HfN2Zr [No. 123] was studied in DFT (r2SCAN), where its bulk modulus equals 273 GPa.
Within r²SCAN+rVV10, CsKSb [No. 166] is found to have a bulk modulus of 15 GPa.
CoFeSi2Th [No. 119] was studied in DFT (PBEsol), where its bulk modulus equals 172 GPa.
Within DFT (r2SCAN), CaO2Sc [No. 227] is found to have a bulk modulus of 154 GPa.
BRh2 [No. 60] was studied in DFT (r2SCAN), where its bulk modulus equals 251 GPa.
Within DFT (r2SCAN), Pd7Zn8 [No. 71] is found to have a bulk modulus of 156 GPa.
Sc2VC2 [P-3m1] was studied in DFT (r2SCAN), where its bulk modulus equals 125 GPa.
AuInNb6 [No. 53] was studied in DFT (r2SCAN), where its bulk modulus equals 176 GPa.
Within DFT (r2SCAN), GeMo [No. 62] is found to have a bulk modulus of 185 GPa.
Co2Ga2GeO8 [No. 12] was studied in r²SCAN+U, where its bulk modulus equals 178 GPa.
Within DFT (r2SCAN), NSr3 [No. 167] is found to have a bulk modulus of 19 GPa.
chalcopyrite MgP2Si was studied in r²SCAN+rVV10, where its bulk modulus equals 80 GPa.
Hf2TiTe2 [I4/mmm] was studied in r²SCAN+D4, where its bulk modulus equals 47 GPa.
Within DFT (r2SCAN), LiZn3 [No. 164] is found to have a bulk modulus of 64 GPa.
MgO3Si orthopyroxene was studied in DFT (r2SCAN), where its bulk modulus equals 109 GPa. When MgO3Si (Pbca) is measured, the bulk modulus is 107.8 GPa (enstatite (orthorhombic pyroxene), single crystal, 298 K, adiabatic).
Ho2LiO3 [No. 71] was studied in DFT (r2SCAN), where its bulk modulus equals 166 GPa.
AlLaLi2S4 [No. 121] was studied in DFT (r2SCAN), where its bulk modulus equals 61 GPa.
CdLa6Y [No. 174] was studied in DFT (r2SCAN), where its bulk modulus equals 30 GPa.
layered CoLiO2 [No. 166] was studied in r²SCAN+U+rVV10, where its bulk modulus equals 169 GPa. Experiment gives it a bulk modulus of 149 GPa.
Within DFT (r2SCAN), Al13Mg3O2 [No. 164] is found to have a bulk modulus of 94 GPa.
CsF3Kr [No. 65] was studied in DFT (r2SCAN), where its bulk modulus equals 21 GPa.
MgTi3N4 [I4/mmm] was studied in DFT (r2SCAN), where its bulk modulus equals 267 GPa.
Within DFT (r2SCAN), Al2NbO12TaTi2 [No. 8] is found to have a bulk modulus of 212 GPa.
Within DFT (r2SCAN), half-Heusler RhSbTh is found to have a bulk modulus of 120 GPa.
Within r²SCAN+rVV10, MgSn4Te5 [C2/m] is found to have a bulk modulus of 47 GPa.
Within r²SCAN+U, NiO3Si [No. 148] is found to have a bulk modulus of 242 GPa.
ecandrewsite (O3TiZn) was studied in DFT (r2SCAN), where its bulk modulus equals 194 GPa.
Cu4B4TeSe7 [P1] was studied in DFT (r2SCAN), where its bulk modulus equals 92 GPa.
Within DFT (r2SCAN), LaSe2Sr [No. 123] is found to have a bulk modulus of 59 GPa.
AlCOSc [No. 156] was studied in r²SCAN+rVV10, where its bulk modulus equals 187 GPa.
BrLuO [No. 166] was studied in r²SCAN+rVV10, where its bulk modulus equals 45 GPa.
Sb2Se3Sn2Te2 [No. 164] was studied in DFT (r2SCAN), where its bulk modulus equals 27 GPa.